Simulation summary

compound; symmetry; system; method; remark; result
bare Rh(111); -; "reaction Me* → CH2* + H* (ligand's decomposition on a metal; following CH4 → Me* + H), 0.99 nm² cell"; rev-vdW-DF2//r²SCAN+rVV10; "not checked against measurements; its electronic state is in doubt; r2SCAN+rVV10's magnetism here may be an artefact; the initial surface has a lower form"; Δ_rE -0.21 eV
bare Co(0001); -; W atom (bonded to 5 Cl, and to 4 Co of the surface) of intact adsorbed WCl5, coverage 1.19 per nm²; RPBE ΔSCF on r²SCAN+rVV10 geometries; "its lab check passed, but had no case like this; its calibration, in a metal, may not carry over; about the mean of a spin-split line; less sure for a transition metal in a compound"; E_B(W 4f7/2) (E_F = 0, calibrated to one experimental line) 32.18 eV
interstitial F in amorphous In-Zn oxide (In:Zn = 2:1); -; mean over sites; HISS + transition-state theory with r²SCAN prefactors; "a learned potential made the glass; not checked against measurements; a lower hop is often missed; one hop doesn't show how mobile it is"; "log10(rate/s⁻¹) of the lowest-barrier F hop to a new site, q = -1, T = 100 °C -1.4; log10(rate/s⁻¹) of the lowest-barrier F hop to a new site, q = -1, T = 250 °C 2.7; log10(rate/s⁻¹) of the lowest-barrier F hop to a new site, q = -1, T = 400 °C 5.0"
hafnon (HfSiO₄); -; complex formed by nitrogen substituting for oxygen and a silicon-on-hafnium antisite defect, charge 0, spin 1/2, about Cs symmetry, nucleus: O with 1 Si at 1.63 Å and 2 Hf at 2.11 to 2.27 Å, 2.92 Å from the atom with the most spin, mean of 2 alike; DD-PBE0 on HSE06 geometries; -; "a_iso(¹⁷O) -4.62 MHz; ¹⁷O anisotropic HFCC A_aniso (A∥ = A_iso + 2A_aniso) -2.54 MHz; spin-up minus spin-down electron count in the atom's Voronoi cell 0.014 electrons"
amorphous mixed oxide of indium, gallium and zinc in the atomic proportions 4:1:1; -; "O atom (bonded to 2 In and 1 Ga; to 3 In and 1 Ga without the defect; 3.48 Å from the defect) at an O vacancy holding one H (charge -1; as H on metal; the missing O was bonded to 4 In; nearest metals In at 1.8 Å, In at 2.1 Å, In at 2.5 Å, In at 2.5 Å and Ga at 3.4 Å)"; r2SCAN; "such values missed their lab check; a learned potential made the glass; it may ionize in a larger cell; metals trap two of the electrons, and in HSE06 such forms are almost never as stable as charge +1"; "¹⁷O QCC (C_Q) 3.84 MHz; EFG tensor asymmetry 0.76"
oxidative attack of H₂O₂ on the Ge–Si bond of the Ge(SiH₃)₂(OH)–SiH₃ cluster model of SiGe in water; -; 3 further explicit waters, etchant at 1 mol/L, a second alternative to the lowest path found, multistep oxidation; PBE0-D3(BJ)/SMD//B3LYP-D4; "this method missed its lab check; ωB97M-V's barriers for Ge and SiGe are far above those from measured etch rates"; Gibbs free energy barrier at 25 °C (largest rise from the reactants or any preceding minimum) 85.6 kJ/mol
rhombohedral LaAlO₃; R3̄c; strontium substituting for lanthanum, most stable geometry for each charge state; HSEsol; "rough, as the host's stress is far from linear; not checked against measurements"; "pressure coefficient of the energy separation from the VBM up to the (0/-1) level 0 meV/GPa; d[E_C − ε(0/-1)]/dP -11 meV/GPa"
rutile TiO₂; P4₂/mnm; copper substituting for titanium, N↑ − N↓ equivalent to 4 μB at q = +1 and 3 μB at q = 0; HISS; "the same atoms are lower as another defect; depends on the cell's size; from an extrapolated curve; such values missed their lab check"; "relaxation energy in charge state +1, from the equilibrium geometry of charge state 0 1.43 eV; mean number of phonons emitted (Huang–Rhys factor) on relaxing in charge state +1 from the charge 0 geometry 37"
amorphous oxide of Ga and Zn in the atomic ratio 1:1; -; O atom (bonded to 1 Ga and 2 Zn at 1.80 to 1.96 Å) (the higher in coupling of 2 such), defect-free, melt-quenched sample 7; r2SCAN; "such values missed their lab check; a learned potential made the glass"; "¹⁷O QCC (C_Q) 5.68 MHz; EFG tensor asymmetry 0.52"
N-doped Si₃Ge (P-4m2, 2.08% of Ge sites substituted, 2.5×10²⁰ cm⁻³); -; long-range-ordered alloy, q = 0 dopant with periodic images, r2SCAN lattice of the undoped host, site point group m, no SOC; TASK on r²SCAN geometries; "not checked against measurements; another form is close in energy, and other methods may prefer it"; "total magnetic moment per dopant 1 Bohr magnetons; local magnetic moment of N 0.05 Bohr magnetons; magnetic moment on the atoms neighboring N 0.28 Bohr magnetons"
HfZrO₄; Pc; gold substituting for hafnium, N↑ − N↓ equivalent to 0 μB at q = -3 and 1 μB at q = -4; r2SCAN; "it has rearranged away from the named sites; one charge is never the lowest (negative U); this method missed its lab check"; "(−3/−4) defect level above the top of the valence band 4.33 eV; (−3/−4) defect level below the bottom of the conduction band 0.14 eV"
reaction cyclo[C(CHC)CCHCHCH]* → cyclo[C(CH)CCHCHCH]* + C* on Al-terminated Ni2Al3(10-11); -; -; optB88-vdW//rev-vdW-DF2; not checked against measurements; reaction energy with each species adsorbed separately -0.22 eV